Computed values

[DFT-r2SCAN] V_O with added H near the a-HfO₂/a-SiO₂ interface, 2.0 Å into the amorphous HfO2 from interface 1 (remark: one site in one model; a metastable level in HSE06; the glass itself may hold the carrier; the same calculation in HSE06 missed its lab check): (+1/0) charge transition level above the VBM of amorphous HfO₂ = 4.34 eV
[DFT-HSE06] an O vacancy with added H near the interface of amorphous HfO2 on amorphous Al2O3, 1.9 Å into the amorphous HfO2 from interface 1 (remark: one site in one model; a metastable level; this method missed its lab check): (+1/0) charge transition level above the VBM of amorphous HfO₂ = 4.41 eV, (0/-1) charge transition level above the VBM of amorphous HfO₂ = 4.19 eV